r2SCAN+rVV10 predicts that hexagonal Sc2TlC (P6_3/mmc) has a shear modulus of 61 GPa and a Young's modulus of 150 GPa.